We ran HSE06 ΔSCF on r²SCAN+rVV10 geometries on a surface F atom (bonded to Hf; accepting an H bond from O; 0.7 Å below the adsorbate-free surface's top heavy atom; one of 2 alike) beside intact adsorbed HCOOH on amorphous HfO₂ surface at a coverage of 6.7 F atoms per nm² (0.84 nm⁻² coverage) (remark: its lab check passed, but had no case like this; one small patch, and a learned potential made the glass; the surface is metastable, as it has a lower form; at best metastable, as a reacted form is lower; a bond of the surface opens) and found that its core-level F 1s binding energy (from the vacuum level of the adsorbate-free surface, calibrated to one measured line) is 690.33 eV.